1. amorphous HfO2 with 6.7 OH per nm², reaction PH3 → PH2* + H*, 1.19 nm² cell: r2SCAN+rVV10 (remark: one patch of a glass that a learned potential made; other bonds change too) length of the new P-O bond in the product 1.64 Å, length of the new H-Hf bond in the product 1.94 Å
2. methylated amorphous SiO2 (a model of SiOCH), with 2.8 Si-CH3 and 1.4 OH per nm², reaction O-H* + PH2(tBu) → O-PH2* + isobutane (PH2(tBu) = (tert-butyl)phosphine), 1.45 nm² cell: r2SCAN+rVV10 (remark: one patch of a glass that a learned potential made; the slab may have a lower form) length of the new P-O bond in the product 1.65 Å
3. amorphous Al2O3 film surface with an areal OH density of 7.2/nm², reaction O-H* + PH2(tBu) → O-PH(tBu)* + H2 (PH2(tBu) = (tert-butyl)phosphine), 1.11 nm² cell: r2SCAN+rVV10 (remark: one patch of a glass that a learned potential made; the slab has a lower form) length of the new P-O bond in the product 1.61 Å